DFT results

| compound | symmetry | method | heat of formation [eV atom⁻¹] | measured |
|---|---|---|---|---|
| RbK2LiGe2Si2 | No. 62 | r2SCAN | -0.25 | - |
| V-Ga-Sn compound V2GaSn | No. 139 | r2SCAN | -0.10 | - |
| Tc-Mn-Sn compound Tc3Mn3Sn2 | No. 38 | r2SCAN | 0.05 | - |
| yttrium silver nickel oxide (Y2AgNiO5) | No. 143 | r²SCAN+U | -2.46 | - |
| Mn2Ni2SbAs | No. 122 | r2SCAN | -0.38 | - |
| Ag2GaBO4 | R-3m | r2SCAN | -1.33 | - |
| Sr5GeAs2 | No. 62 | HSE06 | -0.97 | - |
| indium titanium iridium oxide (InTiIrO5) | No. 156 | r²SCAN+U | -1.86 | - |
| SnNb2O7 | C2/c | r²SCAN+rVV10 | -2.63 | - |
| zinc tin phosphide (Zn3Sn3P4) | No. 2 | r²SCAN+rVV10 | -0.18 | - |
| platinum molybdenum oxide (Pt2MoO7) | No. 14 | r2SCAN | -1.17 | - |
| silver platinum gold oxide (AgPtAuO2) | No. 12 | r2SCAN | -0.36 | - |
| V2O3 | Ibca | r²SCAN+U | -2.52 | V2O3 (R-3c): formation enthalpy = -1300 kJ/mol (298 K) |
| phosphorus monoxide | No. 164 | r²SCAN+rVV10 | -0.89 | - |
| GaP3N6 | P-1 | r²SCAN+rVV10 | -0.55 | - |
| Zn5CN2 | No. 115 | r²SCAN+rVV10 | -0.04 | - |
| scandium indium oxide (ScIn3O3) | No. 148 | r2SCAN | -1.87 | - |
| bismuth nickel oxide (BiNi4O8) | No. 166 | r2SCAN | -1.01 | - |
| cobalt palladium aluminum sulfide (Co2Pd5AlS2) | No. 139 | r2SCAN | -0.36 | - |
| Sb2SiS5 | No. 14 | r²SCAN+rVV10 | -0.42 | - |
| Ca-La-Mn-Bi compound Ca3LaMnBi5 | No. 12 | r2SCAN | -0.67 | - |
| Cu2PdGeO5 | No. 4 | r2SCAN | -1.07 | - |
| lithium titanium oxide (LiTiO2) | No. 26 | r2SCAN | -2.84 | - |
| LaRh | P63/mmc | r2SCAN | -0.53 | LaRh (Cmcm): formation enthalpy = -113 kJ/mol (298 K, high temperature calorimetry) |
| scandium ruthenium telluride (Sc6RuTe2) | No. 189 | r2SCAN | -0.79 | - |
| erbium aluminum nitride (Er2Al3N5) | No. 10 | r2SCAN | -1.55 | - |
| Mn4GaGe | P-6m2 | r2SCAN | -0.17 | - |
| barium nickel telluride (BaNiTe3) | No. 11 | r2SCAN | -0.95 | - |
| platinum selenide (PtSe) | No. 131 | r²SCAN+rVV10 | -0.33 | - |
| indium iridium oxide (In2IrO6) | No. 149 | r2SCAN | -1.24 | - |
| tantalum telluride (Ta3Te) | No. 63 | r2SCAN | -0.08 | - |
| Ti-Nb-Mn-Al compound TiNbMn3Al | No. 186 | r2SCAN | -0.20 | - |